## proton dissociation step [Co(NO₃)(H₂O)₅]^2+ <=> [Co(NO₃)(OH)(H₂O)₄]^+ + H^+ in water, ligand, in any protonation state: nitrate
r2SCAN-D4/SMD//B3LYP-D4 with no outer waters and a literature proton hydration energy results
remark: the same calculation in ωB97M-V/SMD missed its lab check; the method's mean absolute error on like measurements is 4.0 log units; a closed shell was kept, though an open one is lower
pKa (25 °C): -2.5

## layered hexagonal (held flat) GaN with Ca on 8.33% of the cation sites and Zr on 8.33% of the cation sites, clamped to the wurtzite phase's (0001) plane at -2% biaxial strain, one quasi-random Ga40Ca4Zr4N48 cell
HSE06 on r2SCAN+rVV10 geometries results
remark: this method missed its lab check
calculated band gap Eg (counting any defect levels): 2.73 eV

## alpha-Al2O3 (R-3c), Ta on Al's site, charge -3, spin 1/2, about C1 symmetry, nucleus: O with 3 Al at 1.80 to 2.10 Å and 1 Ta at 2.15 Å, 2.15 Å from the atom with the most spin
PBEsol on HSE06 geometries results
remark: this charge is never the stable one
¹⁷O Fermi contact term: -15.0 MHz
¹⁷O dipolar hyperfine coupling T (A∥ = a_iso + 2T): -6.76 MHz
quadrupolar coupling constant χ of oxygen-17: 2.62 MHz
Voronoi spin population of the atom: 0.059 electrons

## Al(CH₃)Cl on Al-terminated D0₂₃-ZrAl₃(110)
r2SCAN+rVV10//rev-vdW-DF2 results
remark: the same calculation in rev-vdW-DF2 missed its lab check
formation energy (reference phases: Al(s), CH₄(g), HCl(g), H₂(g)): -1.67 eV

## 4H-silicon carbide, Be_C, 4H polytype, charge +2, on the C site with 4 Si at 1.89 Å, atom: Be with 3 C at 1.83 to 1.84 Å and 6 Si at 2.20 to 2.44 Å, part of the defect
r2SCAN results
QTAIM atomic charge of Be in the ground state: 1.52 e

## amorphous In-Ga oxide (In:Ga = 1:5), Ga atom (with a share of the trapped electrons; neighbours O at 1.89, 1.91 and 1.94 Å; nearest metal Ga at 2.47 Å; 2.8 Å from the defect) at interstitial H (charge -1; as a hydroxyl; nearest metals Ga at 2.6 Å, In at 2.7 Å, Ga at 2.8 Å, Ga at 3.1 Å and Ga at 3.2 Å)
r2SCAN ΔSCF results
remark: not checked against measurements; a learned potential made the glass; metals trap two of the electrons, and in HSE06 such forms are almost never as stable as charge +1; includes a lasting rearrangement of the glass; without the cell's charged background, about 0.2 eV higher per unit of positive charge
Ga 2p chemical shift in binding energy, referenced to the average of all Ga sites in the defect-free film: -0.27 eV

## tetragonal rutile tin dioxide, Mgᵢ, defect charge +2, conc. 1E20 cm-3, temp. 300 K, relaxation-time approx., w/o free-carrier scattering
HSE06 (partly with r2SCAN force constants) + T-matrix and Boltzmann transport results
remark: the same calculation in r2SCAN missed its lab check on dopants that give free carriers; the defect's scattering is probably a little low
vibrational frequency below which modes carry 50% of the phonon heat flux: 2.4 THz
phonon mean free path Λ corresponding to a normalized cumulative thermal conductivity of 50%: 100 nm

## outward diffusion of oxygen at the Si/Ti-terminated C54-TiSi₂(131) surface, axes a < b < c, the most weakly bound atom of an adsorbed layer of 5.4 O atoms/nm² (4 per cell), with the others left on the surface, from its most stable site up to 2.15 Å deep to that on the surface
r2SCAN+rVV10 on rescaled rev-vdW-DF2 geometries results
remark: not checked against measurements; metastable, as a structure with another adatom moved lies lower; a lower route may have been missed; the saddle leads to a state with another adatom moved
ZPE-uncorrected overall barrier: 0.13 eV

## gaseous GeMe2I2, name: diiododimethylgermane
G0W0@ωB97X-D3(BJ)//ωB97X-D3(BJ) results
EB of occupied level 7 (numbered from the HOMO, degenerate levels grouped): 14.7 eV
EB of occupied level 8 (numbered from the HOMO, degenerate levels grouped): 15.1 eV
EB of occupied level 9 (numbered from the HOMO, degenerate levels grouped): 16.5 eV

## Mo/a-Al₂O₃/Mo junction with (110)-oriented electrodes, mean line of the regular Al atoms 3 to 5.5 Å from the metal in the amorphous Al2O3 in a stack
PBEsol on r2SCAN geometries results
remark: one small model of the interface; the stack has a lower, rebuilt form; the frozen core made Al's shifts 12% off in test molecules
site-to-site standard deviation of the initial-state Al 2p binding energy shift: 0.25 eV

## Re_6 on clean TiC(100), most stable structure located, not reacted with the substrate
r2SCAN+rVV10 results
remark: this method missed its lab check
cluster binding energy per atom vs. separated adatoms on the surface (positive = bound): 1.57 eV
energy to remove one atom from the cluster as an isolated adatom: 2.60 eV
energy per metal atom referenced to the bulk phase of the metal: 1.76 eV
per-atom atomisation energy of the adsorbed cluster into gas-phase atoms, leaving the clean slab: 6.20 eV
fragmentation energy into adsorbed clusters of 4 and 2 atoms: 2.95 eV
fragmentation energy into adsorbed clusters of 3 and 3 atoms: 4.94 eV

## In-Ga-Zn oxide (amorphous, 2:3:1 metal atomic ratio), Zn atom (with a share of the trapped electrons; neighbours O at 2.00, 2.01 and 2.13 Å; nearest metal Ga at 2.45 Å; 1.63 Å from the defect) at an O vacancy (charge 0; the missing O was bonded to 2 In, 1 Ga and 1 Zn; nearest metals Zn at 1.6 Å, Ga at 1.7 Å, In at 2.4 Å, In at 2.6 Å and In at 3.5 Å)
r2SCAN ΔSCF results
remark: not checked against measurements; a learned potential made the glass
Zn 2p chemical shift in binding energy, referenced to the average of all Zn sites in the defect-free film: 0.20 eV

## hydrogen in-diffusion at Ru(10-11), deeper penetration, 0–2.15 Å → 2.15–4.3 Å, of the weakest-bound H from a 10.6 nm⁻² layer (7 per cell), most stable site to most stable site, other adatoms kept on the surface, no tunneling correction
BEEF-vdW + harmonic transition-state theory on rescaled rev-vdW-DF2 geometries and vibrations results
remark: not checked against measurements
log10 k (k in s⁻¹) at 200 °C: 5.3
log10 k (k in s⁻¹) at 300 °C: 6.6
log10 k (k in s⁻¹) at 400 °C: 7.6

## the gas-phase oxidative addition PtCl2(CO)2 + HBr → PtHBrCl2(CO)2
ωB97M-V//ωB97X-D3(BJ) results
remark: this method missed its lab check on transition metals' reaction enthalpies
heat of reaction ΔH at 298 K: 86.7 kJ/mol
reaction free energy ΔG at 100 °C and 1 bar: 136.1 kJ/mol
reaction free energy ΔG at 200 °C and 1 bar: 149.9 kJ/mol
reaction free energy ΔG at 300 °C and 1 bar: 163.7 kJ/mol
reaction free energy ΔG at 400 °C and 1 bar: 177.5 kJ/mol

## diamond-cubic Ge (Fd-3m), Si on Ge's site next to interstitial H, in its lowest form at each charge
HSE06 results
defect relaxation volume in charge state -1 at EF = E_VBM: 0.3 Å³
relaxation volume of the defect with charge -1, electron chemical potential at the CBM: -7.9 Å³
dΔE_f/dε for (001) in-plane biaxial strain (positive in tension), q = -1, εF = 0 at the VBM: -2 meV/%
strain derivative of the defect formation energy for uniaxial stress along [110] (tensile strain positive), charge state -1, EF at the VBM, minimum over defect orientations: -5 meV/%
formation energy change per unit tensile strain under [110] uniaxial stress, highest value over orientations, q = -1, EF at the valence band maximum: 4 meV/%

## Mo(110), with half a layer of O in threefold hollows (2×1), W atom (bonded to 5 Cl, and to O of the surface) of intact adsorbed WCl5, coverage 0.89 per nm²
r2SCAN ΔSCF on r2SCAN+rVV10 geometries results
remark: not checked against measurements; partly dissociated, with a bond stretched by over 18%; at best metastable, as a reacted form is lower; about the mean of a spin-split line; less sure for a transition metal in a compound
W 4f7/2 binding-energy shift excluding final-state relaxation, with the pre-adsorption surface work function added (reference: W bonded to 6 F in gas-phase WF₆): -3.93 eV

## PF adsorbed on the (110) facet of Mo₅Si₃ with Si as the terminating layer
r2SCAN+rVV10//rev-vdW-DF2 results
remark: the same calculation in rev-vdW-DF2 missed its lab check
formation energy referenced to gas-phase HF, PH₃ and H₂: -1.34 eV

## Sc₂O₃ with an amorphous structure, one He atom, lowest-energy site in one cell, centered 2.08 Å from the nearest atom of the pristine glass, shortest contact He–O 2.51 Å
r2SCAN+rVV10 results
remark: not checked against measurements; a learned potential made the glass; bonds of the glass change
binding energy of the dissolved species in the host (free gas as zero, negative if bound): 0.26 eV
ZPE correction to E_sol: 0.05 eV

## aqueous cleavage of the Si-N bond of Si(OPO(OH)2)(OH)2-NHSiH3 (a cluster model of nitride in phosphoric acid) by H2PO4⁻, 3 extra explicit H2O, [etchant] = 1 M, associative pathway
ωB97M-V/SMD//B3LYP-D4 results
remark: this method missed its lab check
G(reactant complex) − G(separated reactants) at 25 °C: -36.8 kJ/mol
G_rel of the 1st TS (forming Si–O bond, 25 °C, zero at separated reactants): -2.3 kJ/mol
free energy ΔG of the reaction intermediate referenced to infinitely separated reactants (adduct, 25 °C): -38.8 kJ/mol
Gibbs free energy change ΔG on going from the separated reactants to the second TS (Si–N scission) at 25 °C: -29.0 kJ/mol
G_rel of the product complex (25 °C, reference: infinitely separated reactants): -70.8 kJ/mol

## zirconium diboride (P6/mmm, no. 191), vacancy-mediated migration of beryllium, on the Zr sublattice, in a pair with one Zr vacancy
PBEsol on r2SCAN geometries results
remark: not checked against measurements; an upper bound; activation energies built on it missed their lab check
migration energy in the (001) plane: 4.47 eV
highest saddle-point energy for solute jumps, relative to the most stable solute–vacancy pair: 0.44 eV

## Ti2N (P42/mnm), Ar migration by the interstitial mechanism, at the highest saddle for diffusion in three dimensions, Ar next to 6 Ti and 6 N, host N displaced off the lattice sites
r2SCAN results
Bader charge on Ar: -0.35 e
Bader atomic volume of argon: 14.1 Å³

## Ge/Ti(0001) (single adatom)
transition-state theory on RPBE results
remark: the same calculation in r2SCAN+rVV10 missed its lab check on barriers; the prefactor is assumed, and may be tenfold off; only a scale, as the barrier is under 3 kT
hopping rate per path in the easiest direction at 400 °C: 1.3e+12 s⁻¹

## hafnon (hafnium silicate), Co_Hf, spin state with total moment 6 μB for defect charge +1 and 5 μB for defect charge 0
HSE06 results
remark: the same atoms are lower as another defect; the spin is unsure; from an extrapolated curve; such values missed their lab check
reorganization energy in charge state +1, from the optimized geometry of charge state 0: 1.06 eV
S (q = +1, from the q = 0 geometry): 30

## (-111) HfF₄ surface, reaction Hf* + 4 F* + H2(g) → Hf vacancy + HfHF3(g) + HF(g) at a top Hf atom (originally bonded to 6 F), A = 1.78 nm² per surface cell
RPBE//r2SCAN+rVV10 results
remark: r2SCAN+rVV10 missed its lab check on which materials etch
overall reaction energy per atom removed: 3.15 eV